Simulation summary

dimer-reconstructed Si(100)-(2×1) surface, each dimer atom capped by one H, after uptake of 2.5 HCl nm⁻², 1.18 nm^2 surface supercell by r²SCAN+rVV10 (remark: a rebuilt layer, which a real surface needn't reach; from a provisional projection) => mean Cl-Si ICOHP (added Cl bonded to 1 Si) -7.04 eV, mean Cl-Si bond order ICOBI (added Cl bonded to 1 Si) 0.89